Computed values

B3LYP-D4/C-PCM run on transition state in the aqueous oxidation of the Ge-H bond of GeH(SiH3)2-H (a cluster model of SiGe) by H2O2 with HF, 3 further explicit waters, etchant at 1 mol/L, its parts already together, one-step oxidation; at this point: Ge-O forms, H-O forms, Ge-H breaks, O-O breaks and H transfer finished: distance between the central Ge and the leaving H = 1.649 Å, unsigned wavenumber of the imaginary mode = 966 1/cm, Ge-O distance (forming bond) = 2.979 Å, attack angle relative to the bond to the leaving group = 9 °
B3LYP-D4/C-PCM run on transition state in the aqueous cleavage of the Ge-H bond of GeH3-H by F⁻ with NH4⁺, 3 further explicit waters, etchant at 1 mol/L, its parts already together, direct path with no adduct; at this point: Ge-F forms, Ge-H breaks and H transfer finished: distance between the central Ge and the leaving H = 1.965 Å, unsigned wavenumber of the imaginary mode = 704 1/cm, Ge-F distance (forming bond) = 1.937 Å, attack angle relative to the bond to the leaving group = 178 °